Compound, Symmetry, System, Method, Remark, E_f [eV]
Zn₄Mg₃O₇, C2, "neutral V_Mg defect (site 2 of 2), 28-atom cell, from the pure elements", HSE06, doubtful: it includes the strain energy of another functional's geometry, 9.5
RhNb₁₄Ta, P4/mmm, "neutral V_Nb defect (site 4 of 5), 32-atom cell, from the pure elements", r2SCAN+SOC, doubtful: it includes the strain energy of another functional's geometry, 2.2